Simulation summary

CuAl2O4 spinel, neutral aluminum vacancy (V(Al)), simulation box of 28 atoms
functional: GGA-PBEsol
spin polarization near the Fermi level: -59.52 %

trigonal Al3As2Sb(11-20) [P3m1], 8.3 Å thick
functional: GGA-PBEsol
ionization energy: 5.1 eV